Computed values

We ran PBE-D3(BJ) on SiO2 with the STF topology at 310 K and 2.2 bar and found that its framework energy above the quartz analogue is 10.8 kJ/mol per T.

We ran PBE-D3(BJ) on CAN-AlPO4 (360 K, 3 bar) and found that its framework energy above the quartz analogue is 10.4 kJ/mol per T.